First-principles data

DFT-r2SCAN gives a two-dimensional structure of Tl2O an ionization energy of 5.0 eV. PBE+D3(BJ) predicts that a two-dimensional structure of Zr3HfSe8 (Pmm2, No. 25) (2 layers) (remark: doubtful) has an ionization energy of 5.9 eV. DFT-PBE gives a (110) slab of LiF (Fm-3m, No. 225) (4.3 Å film) an ionization energy of 6.8 eV. In experiments on LiF (Fm-3m), the ionisation energy is 12.3 eV (approximate; called work function, vacuum level to valence band top). HSE03 gives a sheet of SnSb2Te4 (R-3m) (1 layer) an ionization energy of 5.0 eV. TPSS gives the (100) surface of Li2Sr2CTe (Pmn21) (8.2 Å film) an ionization energy of 2.3 eV. PBE+D3(BJ) predicts that a two-dimensional structure of InSb3Se3Te3 (Cm, No. 8) (2 layers) (remark: doubtful) has an ionization energy of 5.3 eV. rev-vdW-DF2 predicts that a (11-20) slab of Sc3AlN4 (R-3m, No. 166) (7.8 Å film) has an ionization energy of 3.6 eV. r2SCAN+D3(BJ) gives a two-dimensional structure of HfZr2Se6 (R-3, No. 148) (4 layers) an ionization energy of 5.9 eV. WC gives a two-dimensional structure of MnPtSe2S2 an ionization energy of 5.6 eV. DFT-PBE gives a sheet of InGa2Al3Te6 (remark: doubtful) an ionization energy of 5.1 eV. PBE+D3(BJ) predicts that a sheet of W2MoS6 (Cm) (2 layers) (remark: doubtful) has an ionization energy of 5.3 eV. WC predicts that a two-dimensional structure of Sb2Se3 has an ionization energy of 5.2 eV. DFT-HSE06 gives a (11-20) slab of Si2GeSn (R3m, No. 160) (8.3 Å film, hydrogen-capped) an ionization energy of 4.9 eV. DFT-HSE06 gives a (11-20) slab of KSn2AsBr2 (P-6m2, No. 187) (8.3 Å film) an ionization energy of 4.3 eV. optB88-vdW gives a (0001) slab of α-Rh2O3 (4.6 Å film) an ionization energy of 5.0 eV. DFT-PBEsol gives a (001) slab of anticotunnite Na2S (16.6 Å film) an ionization energy of 3.9 eV.